Crystal, Space group, Case, Theory, Remark, Result
BiTaO4, Pnna, W on Ta's site, r²SCAN with HSE06 band edges, further charges may be stable, ε(+1/0) − Ev 3.69 eV; Ec − ε(+1/0) 0.76 eV; ε(0/-1) − Ev 3.74 eV; Ec − ε(0/-1) 0.71 eV
Ir2TaAl, P4/mmm, -, DFT (r2SCAN), -, electric field gradient (EFG) Vzz at iridium nuclei 3.67 ×10²¹ V/m²; Ir quadrupolar asymmetry parameter ηQ 0.00; magnitude of e²qQ/h at the Ir site 72.5 MHz; highest nuclear quadrupole resonance frequency of iridium 36.2 MHz; electric field gradient (EFG) Vzz at tantalum nuclei -1.71 ×10²¹ V/m²
Sn2Ni2SrO7, "I4/mmm, tetragonal", -, DFT (r2SCAN), -, energy width of the spin-wave spectrum 93 meV; minimum spin-wave velocity 2.7 km s⁻¹
Ge2Sb2S5, P-3m1, -, HSE06 with spin–orbit coupling, -, intrinsic thermopower at 300 K -15 μV/K